[r2SCAN shifted to the HSE06 gap] monoclinic CuInZrS₃ in P2₁/m: calculated absorption threshold measured from the band-gap energy = 0.38 eV, threshold energy for direct absorption of 10 per micrometer = 2.26 eV, absorption coefficient at 589 nm from direct transitions = 4.8 per μm, η_max of an ideal 0.5 μm thick solar cell (direct transitions only) = 24.3 %
[HSE06] cubic Ba₂SrUO₆ in Fm-3m: calculated energy band gap = 4.23 eV